Calculated properties

1. InGaZnO4 in the amorphous phase, 11 O atoms (those within 4 Å of the defect) at an O vacancy (charge 0; the missing O was bonded to 3 In and 1 Zn; nearest metals Zn at 1.6 Å, In at 1.6 Å, In at 2.3 Å, In at 2.5 Å and Ga at 3.6 Å): DFT (r2SCAN) (remark: not checked against measurements; a learned potential made the glass) mean initial-state O 1s binding-energy shift (relative to the same atoms without the defect) 0.09 eV